Computed values

| Crystal | Symmetry | Method | Principal EFG component V<sub>zz</sub> at the Sr site [×10²¹ V/m²] | EFG asymmetry parameter η at the Sr site | Absolute value of eQV_zz/h at the strontium nucleus [MHz] | Highest-frequency Sr NQR line [MHz] | Principal EFG component V<sub>zz</sub> at the Sn site [×10²¹ V/m²] | EFG asymmetry parameter η at the Sn site |
|---|---|---|---|---|---|---|---|---|
| SrSnSb | P4/nmm, no. 129 | r2SCAN+rVV10 | 6.66 | 0.00 | 49.1 | 8.18 | -18.5 | 0.00 |